Compound	Case	Theory	Remark	Result
chlorinated monoclinic HfO2(-111) slab with a terminal Cl density of 2.3 nm⁻² and a bridging Cl density of 6.9 nm⁻²	Mo(CO)6 adsorbed, 1.31 nm² slab cell, gas phase at 10 Pa	transition-state theory on ωB97M-V//r2SCAN+rVV10	not checked against measurements; includes the strain of a crowded layer	log10 θeq of the intact molecule at 250 °C, neglecting reactions -8.4
bare Cu(111)	(cyclopentadienyl)tris(dimethylamido)hafnium adsorbed on a full inhibitor layer of (dimethylamino)dimethyl(octyl)silane (bound by SiMe2(nOct)(NMe2) → SiC12H28N* + ½ H2; 1.3 per nm²), 1.48 nm² cell, gas at 10 Pa	transition-state theory on r2SCAN+rVV10	not checked against measurements; with estimated vibrations	log10 θeq of the intact molecule at 250 °C, neglecting reactions -8.7
pristine Ru(0001)	reaction C3H7O* + H2O → iPrOH + OH* at a full inhibitor layer of isopropanol (bound by iPrOH → C3H7O* + ½ H2; 3.8 per nm²), lateral cell area: 1.57 nm²	optB88-vdW//r2SCAN+rVV10	r2SCAN+rVV10 missed its lab check on layers' densities and losses; a lower path may exist; a structure isn't fully relaxed; includes a rearrangement of the surface	activation barrier from the adsorbed state 0.64 eV
bare TiN(100) surface	reaction CH3O3S* → CH3O2S* + O* at a full inhibitor layer of methanesulfonic acid (bound by MeSO3H → CH3SO3* + ½ H2; 5.6 per nm²), lateral cell area: 1.78 nm²	transition-state theory on rev-vdW-DF2//r2SCAN+rVV10	r2SCAN+rVV10 missed its lab check on layers' densities and losses; the products may lie far above their lowest places; with estimated vibrations	log10(k_rev/s⁻¹) at 250 °C 10.5
pristine W(110)	HfCl4 adsorbed on a full inhibitor layer of aniline (bound by aniline → C6H6N* + ½ H2; 2.7 per nm²), less one molecule per cell,, lateral cell area: 1.48 nm²	r2SCAN+rVV10	not checked against measurements	adsorption energy for molecular (undissociated) adsorption, negative if favourable -2.68 eV
methyl-terminated amorphous SiO2 with residual OH (2.8 Si-CH3 and 1.4 OH per nm²), a model of SiOCH	reaction O-[C3H9Si]* + SiH(NMe2)3 → O-SiH(NMe2)2* + [C3H9Si]NMe2 (SiH(NMe2)3 = tris(dimethylamino)silane) at a full inhibitor layer of (dimethylamino)trimethylsilane (bound by SiMe3(NMe2) + H* → SiC3H9* + C2H7N; 0.7 per nm²), lateral cell area: 1.45 nm²	optB88-vdW//r2SCAN+rVV10	not checked against measurements; one patch of a glass that a learned potential made; the slab may have a lower form	reaction energy with the products still adsorbed, referenced to the separated reactants -0.61 eV; reaction energy to the fully separated products, referenced to the separated reactants -0.14 eV
amorphous Si3N4 with 4.3 NH2 and 4.3 NH per nm², carrying the product of RuCpEt(CO)2 → RuC9H10O2* (with new covalent bonds)	reaction Ru(C5H5)Et(CO)2* + H2 → RuHEt(CO)2* + CpH, 1.16 nm² slab cell, gas phase at 10 Pa	transition-state theory on optB88-vdW//r2SCAN+rVV10	not checked against measurements; its edge-sharing tetrahedra may be unusually reactive; one patch of a glass that a learned potential made; the reference surface relaxed to a lower form; the slab has a lower form	log10 of the site-normalized net reaction rate in s⁻¹ at 150 °C, with competing channels neglected -16.6; log10 of the site-normalized net reaction rate in s⁻¹ at 250 °C, with competing channels neglected -12.8; log10 of the site-normalized net reaction rate in s⁻¹ at 350 °C, with competing channels neglected -10.2; log10 of the site-normalized net reaction rate in s⁻¹ at 450 °C, with competing channels neglected -8.3
wurtzite CoO(0001) with 5.7 bridging OH per nm² (a model of cobalt's native oxide), carrying the product of MoOF4 → MoOF3* + F*	reaction MoOF3* + H2 → MoHOF2* + HF, 1.40 nm² cell, gas at 10 Pa	transition-state theory on optB88-vdW//r2SCAN+rVV10	not checked against measurements; a lower path may exist; a spin crossing wasn't calculated; its electronic state is in doubt; the precursor's own reaction is doubtful; the products lie above the transition state; the saddle covers only part of the step; this method nearly closes the oxide's gap	log10 of the site-normalized net reaction rate in s⁻¹ at 150 °C, with competing channels neglected -13.8; log10 of the site-normalized net reaction rate in s⁻¹ at 250 °C, with competing channels neglected -10.1; log10 of the site-normalized net reaction rate in s⁻¹ at 350 °C, with competing channels neglected -7.7; log10 of the site-normalized net reaction rate in s⁻¹ at 450 °C, with competing channels neglected -6.0
pristine Mo(110)	MoCl5 adsorbed on a full inhibitor layer of pinacolborane (bound by HBpin → BC6H12O2* + ½ H2; 2.6 per nm²), lateral cell area: 1.54 nm²	transition-state theory on rev-vdW-DF2//r2SCAN+rVV10	not checked against measurements; each molecule is taken to wait as the bound ion; the adsorbed precursor is ionized, so this holds only at about one per cell; with estimated vibrations	log10 of the rate constant for non-dissociative desorption in s⁻¹ at 250 °C 0.5
native oxide of molybdenum, modeled as amorphous MoO3 with 4.1 OH per nm²	full inhibitor layer of bis(dimethylamino)dimethylsilane (bound by SiMe2(NMe2)2 + H* → SiC4H12N* + C2H7N), in-plane cell area 1.46 nm², areal density of 2.0 molecules/nm²	optB88-vdW//r2SCAN+rVV10	r2SCAN+rVV10 missed its lab check on layers' densities and losses; one patch of a glass that a learned potential made; this layer may not form	reaction energy per molecule, averaged over the layer -1.30 eV
Si0.5Ge0.5(100)-(2×1) with the dangling bond of each dimer atom saturated by one Cl	reaction Si3H8 → SiH(SiH3)2* + H*, lateral cell area: 1.22 nm²	r2SCAN+rVV10	this method missed its lab check on barriers; one random arrangement of the alloy	activation barrier from the adsorbed state 1.71 eV; ETS − E(separated reactants) 1.40 eV
hydroxylated (0001) surface of wurtzite ZnO with 5.6 bridging OH groups per nm²	reaction [C6H6N]* + MoO2Cl2 → Cl* + [C6H6N]MoO2Cl at a full inhibitor layer of aniline (bound by aniline + OH* → C6H6N* + H2O; 4.9 per nm²), less one molecule per cell,, 1.44 nm² slab cell, gas phase at 10 Pa	transition-state theory on optB88-vdW//r2SCAN+rVV10	not checked against measurements; an unconfirmed saddle; the polar slab has an unscreened field; with estimated vibrations	Arrhenius Ea of the reaction from the adsorbed state at 400 °C 0.16 eV; log10 of the rate constant from the adsorbed state in s⁻¹ at 400 °C 12.0; log10(k_rev/s⁻¹) at 400 °C 12.4; log10 of the reactive sticking probability at 400 °C -2.9
amorphous Al2O3 with 7.2 OH/nm²	bis(acetylacetonato)dioxomolybdenum adsorbed on a full inhibitor layer of bis(dimethylamino)dimethylsilane (bound by SiMe2(NMe2)2 + H* → SiC4H12N* + C2H7N; 1.8 per nm²), lateral cell area: 1.11 nm²	transition-state theory on r2SCAN+rVV10	not checked against measurements; crowded by its periodic images; one patch of a glass that a learned potential made; the slab has a lower form; with estimated vibrations	kB T² d ln k_des/dT for molecular desorption at 250 °C 0.67 eV; log10 of the prefactor of molecular desorption in s⁻¹ at 250 °C 18.6; log10 of the rate constant for non-dissociative desorption in s⁻¹ at 150 °C 10.5; log10 of the rate constant for non-dissociative desorption in s⁻¹ at 250 °C 12.1